DFT results

With DFT-LDA, we obtain for ScInAlN3 (P3m1) a shear modulus (Hill average) of 135.1 GPa, a Young's modulus (Hill average) of 338.3 GPa, an elastic constant C11 of 429.0 GPa, an elastic constant C12 of 143.0 GPa and an elastic constant C13 of 110.3 GPa. With DFT (PBEsol), we obtain for B1 NbC (under 10 GPa) an electron-phonon coupling constant λ of 0.735 and an electrons' mean free path at 300 K of 4.750 nm. In experiments on NbC (Fm-3m) at ambient pressure, the electron–phonon coupling constant is 0.61. Calculations on Li2ClF (P4/mmm) with PET-OMAD-S (machine-learned potential) (remark: doubtful: the cell and its end members may not have kept one structure) yield an energy of mixing from LiCl and LiF in the Fm-3m structure of 170.6 meV/atom. Calculations on Ga2AlP3 (P3m1) (on the lattice of Ga2AlAs3) with GW (G0W0@PBE) yield a computed smallest direct gap of 1.851 eV.